1. monoclinic NH4V(NH3)O(PO4) (P21): r2SCAN+U+rVV10 net magnetic moment μ 0.06 μB/atom
2. monoclinic Al2TiCl8 (C2/c): r2SCAN+U+rVV10 net magnetic moment μ 0.00 μB/atom
3. monoclinic ZnRuO4 (P2/c): r2SCAN net magnetic moment μ 0.00 μB/atom
4. tetragonal K2CoV2O7 (P-421m): r2SCAN+U net magnetic moment μ 0.25 μB/atom
5. monoclinic AlRuO4 (P21/c): r2SCAN net magnetic moment μ 0.00 μB/atom
6. cubic manganese (Im-3m): r2SCAN net magnetic moment μ 0.00 μB/atom
7. HfVGe (P4/nmm): r2SCAN net magnetic moment μ 0.00 μB/atom
8. bonshtedtite (sodium iron carbonophosphate): r2SCAN+U net magnetic moment μ 0.00 μB/atom
9. B19 TiAu (Pmma): r2SCAN net magnetic moment μ 0.00 μB/atom
10. Ca2Fe9O13 (C2/m): r2SCAN+U net magnetic moment μ 0.00 μB/atom
11. tetragonal cerium oxychloride (P4/nmm): r2SCAN+U net magnetic moment μ 0.33 μB/atom
12. tetragonal NaNpF4 (I41/amd): r2SCAN net magnetic moment μ 0.00 μB/atom